Simulation summary

r²SCAN predicts that DyTl3(111) surface (No. 221) (remark: on (111), next to Dy) has a final-state energy for H2O dissociation onto adjacent sites (r2SCAN) of -0.95 eV.
r²SCAN predicts that Y20MnSi11 (No. 38) has a volumetric mass density of 4.46 g/cc, a signed distance to the hull of all other phases (positive above) of 24 meV/atom, a cohesive energy per atom of 4.98 eV atom⁻¹ and a DOS at E_F of 0.49 per eV per atom.
the study of a defect (r2SCAN+rVV10, against HSE06's band edges) predicts that F_i in AuO (No. 12) has a defect formation energy for a midgap Fermi level, minimized over the allowed atomic chemical potentials of 0.89 eV and an interstitial formation energy at mid-gap (elemental reference) of -0.78 eV.
r²SCAN predicts that MnRhSi (No. 62) has a formation energy of -0.72 eV atom⁻¹.
G0W0 from r2SCAN (with r2SCAN's spin-orbit coupling added) gives AgZnInTe3 (Cm) a calculated E_g^dir (G0W0+SOC) of 0.99 eV and a calculated E_g,dir − E_g (G0W0+SOC) of 0.00 eV.
r2SCAN+rVV10 gives Fe9Co7(211) surface (No. 221) an E_surf of 3.27 J m⁻².
r²SCAN gives La5B2N6 (No. 12) a modulus of elasticity in shear of 72 GPa and a modulus of elasticity in tension of 184 GPa.
r2SCAN+U predicts that ordered Sr0.25Ca0.75VO3 (No. 6) has a magnetic moment of 0.00 μ_B/atom.
r2SCAN+U gives MgNiGe2O6 (No. 15) a modulus of elasticity in shear of 71 GPa and a modulus of elasticity in tension of 182 GPa.
r²SCAN predicts that Mn3Co4Si(01-15) surface (No. 166) has a work function of 4.22 eV.
the study of a defect (r2SCAN+rVV10, against HSE06's band edges) gives C_i in BaGa2Sb2 (No. 62) a defect formation energy for a midgap Fermi level, minimized over the allowed atomic chemical potentials of 3.22 eV and an interstitial formation energy at mid-gap (elemental reference) of 3.22 eV.
r²SCAN gives Mg4Ag3Tl (No. 123) a volume per atom of 19.5 Å^3/atom.